We ran HSE06 + SOC on positive charge carriers (holes) in monoclinic Ba2CaMg2O16Si4Sr3 [Pm] and found that its highest power factor over relaxation time (300 K) is 17 ×10¹⁰ W/(m K² s), its highest power factor over relaxation time (600 K) is 25 ×10¹⁰ W/(m K² s) and its highest power factor over relaxation time (900 K) is 28 ×10¹⁰ W/(m K² s).
We ran r²SCAN + SOC on positive charge carriers (holes) in orthorhombic Ag2S2SnTe [Cmc21] (remark: The undoped crystal's own electrons and holes change the coefficient by 10 μV/K or more up to 10¹⁸ per cm³ at 600 K and up to 10¹⁹ at 900 K, and the second set's often at heavier doping and lower temperature too. Those values, of which some even have their sign reversed, hang on the gap, and on giving electrons and holes the same relaxation time. r2SCAN usually makes a gap too narrow. HSE06 gives these bands a gap of 1.06 eV) and found that its highest power factor over relaxation time (with a coefficient of at least 100 microvolt per K, 300 K) is 11 ×10¹⁰ W/(m K² s).
When negative charge carriers (e⁻) in orthorhombic H3ILiN [Cmc21] is calculated with r²SCAN + SOC, the highest power factor over relaxation time (300 K) is 2.6 ×10¹⁰ W/(m K² s), the highest power factor over relaxation time (600 K) is 7.1 ×10¹⁰ W/(m K² s) and the highest power factor over relaxation time (900 K) is 13 ×10¹⁰ W/(m K² s).
When negative charge carriers (e⁻) in monoclinic Al2BaP2 [P21/c] is calculated with HSE06 + SOC, the highest power factor over relaxation time (300 K) is 11 ×10¹⁰ W/(m K² s), the highest power factor over relaxation time (600 K) is 27 ×10¹⁰ W/(m K² s) and the highest power factor over relaxation time (900 K) is 39 ×10¹⁰ W/(m K² s).
We ran r²SCAN + SOC on negative charge carriers (e⁻) in monoclinic C2H4N8O2Rb2 [P21/c] (remark: The electrons are so heavy that they may hop rather than move in bands, which the calculation assumes) and found that its highest power factor over relaxation time (300 K) is 5.7 ×10¹⁰ W/(m K² s), its highest power factor over relaxation time (600 K) is 6.8 ×10¹⁰ W/(m K² s) and its highest power factor over relaxation time (900 K) is 6.3 ×10¹⁰ W/(m K² s).
We ran r²SCAN + SOC on positive charge carriers (holes) in tetragonal B2Hf3Ir5 [P4/mbm] (remark: The undoped crystal's own electrons and holes change the coefficient by 10 μV/K or more up to 10²¹ per cm³ at 300 K, up to 10²¹ at 600 K and up to 10²¹ at 900 K, and the second set's often at heavier doping and lower temperature too. Those values, of which some even have their sign reversed, hang on the overlap, and on giving electrons and holes the same relaxation time. r2SCAN can close a real gap. HSE06 gives these bands no gap) and found that its highest power factor over relaxation time (300 K) is 3.2e-05 ×10¹⁰ W/(m K² s).
When negative charge carriers (e⁻) in orthorhombic BaF5ISn2 [Pmma] is calculated with r²SCAN + SOC, the highest power factor over relaxation time (300 K) is 14 ×10¹⁰ W/(m K² s), the highest power factor over relaxation time (600 K) is 34 ×10¹⁰ W/(m K² s) and the highest power factor over relaxation time (900 K) is 52 ×10¹⁰ W/(m K² s).
We ran r²SCAN + SOC on positive charge carriers (holes) in monoclinic CNTh [C2/m] and found that its highest power factor over relaxation time (300 K) is 16 ×10¹⁰ W/(m K² s), its highest power factor over relaxation time (600 K) is 32 ×10¹⁰ W/(m K² s) and its highest power factor over relaxation time (900 K) is 46 ×10¹⁰ W/(m K² s).
We ran HSE06 + SOC on negative charge carriers (e⁻) in tetragonal Ag6S8TaV [P-4m2] and found that its highest power factor over relaxation time (300 K) is 8.6 ×10¹⁰ W/(m K² s), its highest power factor over relaxation time (600 K) is 8.2 ×10¹⁰ W/(m K² s) and its highest power factor over relaxation time (900 K) is 6.7 ×10¹⁰ W/(m K² s).
We ran HSE06 + SOC on electrons in kermesite (Sb2OS2) [P-1] and found that its highest power factor over relaxation time (300 K) is 11 ×10¹⁰ W/(m K² s), its highest power factor over relaxation time (600 K) is 23 ×10¹⁰ W/(m K² s) and its highest power factor over relaxation time (900 K) is 32 ×10¹⁰ W/(m K² s).
We ran r²SCAN + SOC on negative charge carriers (e⁻) in orthorhombic Ag2S [Cmcm] and found that its highest power factor over relaxation time (300 K) is 9.8 ×10¹⁰ W/(m K² s), its highest power factor over relaxation time (600 K) is 35 ×10¹⁰ W/(m K² s) and its highest power factor over relaxation time (900 K) is 68 ×10¹⁰ W/(m K² s).
We ran r²SCAN + SOC on holes in ZnAlON [Pmc21] and found that its highest power factor over relaxation time (300 K) is 15 ×10¹⁰ W/(m K² s), its highest power factor over relaxation time (600 K) is 35 ×10¹⁰ W/(m K² s) and its highest power factor over relaxation time (900 K) is 49 ×10¹⁰ W/(m K² s).
We ran HSE06 + SOC on negative charge carriers (e⁻) in tetragonal SSr5Te4 [I4/mmm] and found that its highest power factor over relaxation time (300 K) is 9.3 ×10¹⁰ W/(m K² s), its highest power factor over relaxation time (600 K) is 26 ×10¹⁰ W/(m K² s) and its highest power factor over relaxation time (900 K) is 46 ×10¹⁰ W/(m K² s).
We ran HSE06 + SOC on negative charge carriers (e⁻) in monoclinic N2SiSr [P21/c] and found that its highest power factor over relaxation time (with a coefficient of at least 100 microvolt per K, 300 K) is 2.7 ×10¹⁰ W/(m K² s) and its highest power factor over relaxation time (with a coefficient of at least 100 microvolt per K, 600 K) is 15 ×10¹⁰ W/(m K² s).
When negative charge carriers (e⁻) in orthorhombic Hf3N2O3 [Cmc21] is calculated with HSE06 + SOC, the highest power factor over relaxation time (300 K) is 18 ×10¹⁰ W/(m K² s), the highest power factor over relaxation time (600 K) is 41 ×10¹⁰ W/(m K² s) and the highest power factor over relaxation time (900 K) is 58 ×10¹⁰ W/(m K² s).
We ran r²SCAN + SOC on holes in BaWO4 [Cmcm] and found that its highest power factor over relaxation time (300 K) is 27 ×10¹⁰ W/(m K² s), its highest power factor over relaxation time (600 K) is 43 ×10¹⁰ W/(m K² s) and its highest power factor over relaxation time (900 K) is 49 ×10¹⁰ W/(m K² s).